Simulation summary

## TiMo$_7$N$_8$ (P3m1, no. 156), H$_\text{i}^{0}$ center, simulation box of 32 atoms
DFT-PBE results
mean density of states in a window of roughly ±0.4 eV centred on E$_F$: 0.442 states/eV per atom

## PdPtNi$_2$Ge$_2$Si$_2$ (Pm, no. 6)
DFT-PBE results
remark: doubtful: it includes the strain energy of another functional's geometry
ΔE$_{mix}$ vs. Pmn21 PdNiGeSi and Pmn21 PtNiGeSi: -0.190 meV/atom

## LiPd$_2$Sn (Fm$\bar{3}$m, no. 225), Cu$_\text{Pd}$ center, substitution level 1/16
AM05 results
mean density of states in a window of roughly ±0.4 eV centred on E$_F$: 0.388 states/eV per atom

## ordered TaAs$_{0.5}$P$_{0.5}$, film with its surfaces parallel to the (11$\bar{2}$0) planes, around 10 Å in thickness
r²SCAN+SOC results
electron work function: 4.2 eV